Computed values

PBEsol+D3 predicts that a neutral I vacancy (site 2 of 2) in β-BiI in C2/m (supercell size: 24 atoms, chemical potential limit: Bi-rich) (remark: doubtful: it includes the strain energy of another functional's geometry) has a formation energy of 1.37 eV.
HSE06 predicts that a (110) slab of CoCr₂Se₄ in C2/m (10.2 Å thin film) has a net spin moment of 1.00 μ_B/atom.
HSE06 gives the (001) surface of LuNbO4 in C2/m (13.5 Å film) a calculated E_g^dir of 5.201 eV.
rVV10 gives Zr₂TaTe₆ in C2/m a formation enthalpy of -0.61 eV/atom.
optPBE-vdW predicts that N at the O position in Li₂CuO₂ in C2/m (substitution level 1/12) (remark: doubtful: the moment doesn't fit the electron count, so bands are partly filled on this k-mesh) has a M_tot per cell of 4.252 μB and a maximum local spin moment of 0.547 μB.
optB88-vdW predicts that a neutral Zr vacancy (site 1 of 2) in Zr₄NbC₅ in R3̄m (30-atom supercell, referenced to the pure elements) (remark: doubtful: it includes the strain energy of another functional's geometry) has a formation energy of 8.05 eV.
HSEsol+SOC predicts that a (100) slab of YTaGe in P4/nmm (10.0 Å thin film) has a N(E) within ~0.2 eV of E_F of 0.594 states/eV per atom.
N12-SX predicts that a sheet of PtNiS4 in P2/m (2 layers) (remark: doubtful: this k-mesh is coarse for a metal) has an ionization energy of 6.08 eV.
PBEsol predicts that a neutral S vacancy in HgIn₂S₄ thiospinel (28-atom supercell, referenced to the pure elements) has a formation energy of 1.57 eV.
PBEsol predicts that a neutral K interstitial in K2IrBr6 in Fm-3m (36-atom cell) has a N(E) within ~0.4 eV of E_F of 0.654 states/eV per atom.
PBEsol gives a (010)-oriented film of Nb₃MoRu₂ (approx. thickness: 13 Å, orientation: {110} (parent cubic basis), substitution: Ni for outermost Ru) a work function of 4.05 eV.
PET-OMat-S (machine-learned potential) predicts that Ru at the Fe position in UFe₂P₂ in I4/mmm (substitution level 1/10) has a substitutional energy of 0.35 eV.
r²SCAN predicts that Fr3Cu3Sb2 in R-3m has a compression modulus of 18 GPa.
r²SCAN gives V2Ga3Si in Fdd2 a density ρ of 5.792 g cm⁻³, a nearest-neighbor distance averaged over all atoms of 2.537 angstrom, an a-axis lattice constant of 5.130 angstrom, a b-axis length of 17.02 angstrom, a c lattice constant of 8.911 angstrom and a Ga–neighbour distance averaged over the 8 closest atoms of 2.703 angstrom.
HISS predicts that a (311) slab of fluorite-type RaF₂ (9.5 Å thin film) has a calculated energy gap of 6.98 eV.
HSE06 predicts that a (100) slab of Ti₅In₂Bi in I4/mmm (6.3 Å thin film) (remark: doubtful: it includes the strain energy of another functional's geometry) has a γ_surf of 1.46 J m-2.
optB88-vdW gives Mg5Zn7Ge6O24 in P1 (remark: doubtful: it includes the strain energy of another functional's geometry) a formation enthalpy of -2.10 eV/atom.
PBEsol+SOC predicts that Mo at the Ag position (3-fold site) in Ag₄TeO₄S in P2₁3 (substitution level 1/16) (remark: doubtful: the moment doesn't fit the electron count, so bands are partly filled on this k-mesh) has a M_tot per cell of 4.741 μB, a maximum local spin moment of 3.244 μB and a largest single-atom μ_orb (magnitude) of 0.033 μB.
PBEsol gives a (100)-oriented film of CaCu₉Cd₂ (roughly 8 Å in thickness, outermost Cd sites occupied by Hg) a nearest-neighbor distance averaged over all atoms of 2.516 angstrom, a separation of the outermost nuclei along the surface normal of 6.991 angstrom and a distance from a substituent to the closest unsubstituted atom of the slab of 2.840 angstrom.
PBEsol predicts that NdCo₂P₂ in I4/mmm has a volume per atom of 14.0 Å3/atom.
r2SCAN+D3(BJ) gives a two-dimensional crystal of TaGeTe₄ in Cmc2₁ (1L) a work function of 4.50 eV.
r2SCAN+SOC predicts that a neutral Se vacancy (next to 2 Bi, 3 In and 1 La) in LaIn₂BiSe₄ in P2/m (32-atom supercell, referenced to the pure elements) (remark: doubtful: it includes the strain energy of another functional's geometry) has a formation energy of 1.81 eV.
HSE06 predicts that Ti₂ZrMoSe₃S₅ in Cm has a net spin moment of 0.17 μ_B/atom.
r²SCAN gives SrLa2ZrO6 in R3 a formation enthalpy of -3.57 eV/atom.
r²SCAN gives Sc at the Ti position in HfTi₄C₅ in I4/m (substitution level 1/12) an a-axis lattice constant of 6.984 angstrom, a c lattice constant of 4.424 angstrom, an average bond length at the dopant site (6 nearest neighbors) of 2.263 angstrom and a per-atom volume change ΔV/V_0 of 1.371 %.
r²SCAN gives Cl at the S position in SnSSe in F4̄3m (substitution level 1/16) (remark: doubtful) a substitutional energy of -0.70 eV.
PBEsol predicts that In8SiGe3O4 in C2 has an E_mix (ref. In₂GeO and In₂SiO, both I4̄2d) of 0.470 meV atom⁻¹.
HSE06 predicts that LaYO₂Te in I4mm has a calculated energy gap of 2.27 eV.
N12-SX predicts that Pt₂Se₃Te in P2₁/m has a calculated energy gap of 0.00 eV.
r²SCAN predicts that TiPtGe₂ in Pmc2₁ has a N(E) within ~0.2 eV of E_F of 0.498 states/eV per atom.
HSE06+D3 gives a two-dimensional crystal of TeP₂O₆F₂ in P3̄ (2-layer stack) a calculated E_g^dir of 5.270 eV.
PBEsol+DMFT gives La₂NiZnO₆ in C2/m a largest local d moment surviving at long times in the paramagnet of 0.000 μB and a maximum instantaneous local moment of a d shell of 1.189 μB.